B2 CsCl; HSE06 with spin-orbit coupling; valley splitting energy at the top of the valence band with the HSE06 hybrid functional 0.000 meV; difference between the minimum direct gap and the fundamental gap (HSE06+SOC) 0.00 eV